First-principles data

formula  space group  case  lab value  method  remark  computed largest energy gap near the Fermi level [eV]  computed energy gap between occupied and unoccupied states [eV]
schafarzikite-type NiSb2O4  -  neutral Ni-on-Sb antisite defect, supercell of 28 atoms  -  DFT-PBE  not the ground state; doubtful  0.316  0.000
orthorhombic BaPbS2O8  Pmc21  -  -  PBE0@PBE  -  6.657  6.657
15R-SiC  R3m  P substituting for Si (site 3 of 5), 1 in 20  undoped SiC (15R, R3m): band gap 2.9 eV (indirect)  DFT-HSE06  -  2.591  0.000
tetragonal ScSbO4  I-4  F replacing O, dopant: F, 6.25%  -  DFT-PBEsol  -  1.748  0.675
tetragonal BaZnAsF  P4/nmm  neutral As-site vacancy, supercell of 32 atoms  -  DFT-r2SCAN  -  0.834  0.000
triclinic SnSiGe2  P1  -  -  DFT-HSE06  -  0.770  0.770
wurtzite MgTe  P63mc  -  band gap 3.49 eV (β, wurtzite, direct)  PBEsol+D3(BJ)  -  2.266  2.266
orthorhombic GeSi5  Cmc21  -  -  DFT-PBE  -  0.438  0.438
rhombohedral MgPbSeTe  R3m  neutral Se-site vacancy, supercell of 28 atoms  -  TPSS  -  0.819  0.819
IrSb3  Im-3  -  -  DFT-HSE06  -  0.736  0.736
tetragonal Cu2ZnSnS4  I-4  neutral Cu-site vacancy (site 2 of 2), supercell of 32 atoms  -  DFT-PBEsol  -  0.375  0.000
tetragonal SiGeC2  P-4m2  N replacing C (next to 4 Si), 1 of 16 replaced  -  DFT-PBEsol  -  1.119  0.000